{"compound": "transition state for diffusion of C into the TiN(100) surface", "system": "1.4 × 10¹⁴ C atoms/cm², between the preferred adsorption site and the preferred site up to 2.15 Å below the surface", "method": "rev-vdW-DF2", "wavenumber ν̃ of the lower of two localised C modes across the path in a static lattice [cm⁻¹]": 220, "frequency ν of the stiffer of the two C vibrations perpendicular to the diffusion path, host held fixed [cm⁻¹]": 1080}